{"compound": "chalcopyrite cadmium silicon arsenide", "space_group": "I-42d", "system": "Se_{Si}, 1 out of 10", "method": "HSE06", "calculated widest gap in the density of states around EF [eV]": 0.990, "calculated ε(lowest unoccupied) − ε(highest occupied) [eV]": 0.990, "lab value": "undoped CdSiAs2 (chalcopyrite, I-42d): band gap = 1.6 eV (298 K)"}
{"compound": "RbLiAg2Br4", "space_group": "I222", "system": "V_{Br}^{×}, supercell size: 32 atoms", "method": "HSE06", "calculated widest gap in the density of states around EF [eV]": 2.108, "calculated ε(lowest unoccupied) − ε(highest occupied) [eV]": 0.000}
{"compound": "MgCdZn3O5", "space_group": "Cm", "system": "neutral Zn vacancy (site 2 of 3), 30-atom cell", "method": "PBEsol", "calculated widest gap in the density of states around EF [eV]": 0.937, "calculated ε(lowest unoccupied) − ε(highest occupied) [eV]": 0.000}
{"compound": "ordered AlP0.5As0.5", "space_group": "C222", "system": "Ge_{As} (site 1 of 2), 1 out of 12", "method": "HSE06", "calculated widest gap in the density of states around EF [eV]": 1.776, "calculated ε(lowest unoccupied) − ε(highest occupied) [eV]": 0.000}